## Ag4Se3 (R-3m)
WC results
remark: doubtful: it includes the strain energy of another functional's geometry
E_f: 0.07 eV per atom

## GeGa2Te4 (R-3m)
DFT-LDA results
E_f: -0.15 eV per atom

## inverse perovskite Sc3AlC
PET-OMat-S (machine-learned potential) results
E_f: -0.62 eV per atom

## Ba2SnPbO6 (P4/mmm)
GGA-PBEsol results
E_f: -1.98 eV per atom

## Ge11Sn (P3m1)
vdW-DF-cx results
remark: doubtful: it includes the strain energy of another functional's geometry
E_f: 0.04 eV per atom

## BaSrZr2O6 (Imm2)
GGA-PBEsol results
E_f: -3.41 eV per atom

## YFeSi2O7 (C2)
PBE+U results
E_f: -3.10 eV per atom

## Ti5Fe3NiSb4 (R3m)
GGA-PBE results
E_f: -0.42 eV per atom

## InGaAlP3 (P3m1)
PET-MAD-S 1.6 (machine-learned potential) results
E_f: -0.51 eV per atom

## Mn4Co3O8 (C2/m)
PBE+U results
E_f: -1.69 eV per atom

## L12 Fe3Pd (Pm-3m)
r²SCAN+rVV10 results
remark: doubtful: it includes the strain energy of another functional's geometry
E_f: 0.03 eV per atom

## CdZn3O4 (P4mm)
PBE+D3(BJ) results
E_f: -0.93 eV per atom

## NiAg (R-3m)
RPBE results
remark: doubtful: it includes the strain energy of another functional's geometry
E_f: 0.33 eV per atom

## TaNbO5 (P2/m)
DFT-LDA results
remark: doubtful: it includes the strain energy of another functional's geometry
E_f: -3.09 eV per atom

## Ge2ZrTiO6 (R3m)
DFT-LDA results
remark: doubtful: it includes the strain energy of another functional's geometry
E_f: -2.63 eV per atom

## WZrS2Te2 (P-6m2)
r²SCAN results
remark: doubtful: it includes the strain energy of another functional's geometry
E_f: -0.67 eV per atom

## ScPb2TaO6 (Imm2), Pmm2 order with 100% unlike pairs
GGA-PBEsol results
E_f: -2.46 eV per atom

## AuScCl4 (C2/m)
GGA-PBEsol results
remark: doubtful: it includes the strain energy of another functional's geometry
E_f: -1.39 eV per atom

## LiCaAlSb2 (Pmmm)
PET-OMat-S (machine-learned potential) results
E_f: -0.11 eV per atom

## YScO3 (R3c)
GGA-PBEsol results
E_f: -3.65 eV per atom

## NaTlIn2C2 (P-6m2)
GGA-PBEsol results
E_f: 0.85 eV per atom

## TaNbP2 (Cm)
PET-OMat-S (machine-learned potential) results
E_f: -0.96 eV per atom

## copper chromate, sheet
WC results
E_f: -1.08 eV per atom

## Fe4Co4CN (P4/mmm)
GGA-PBE results
remark: doubtful: it includes the strain energy of another functional's geometry
E_f: 0.08 eV per atom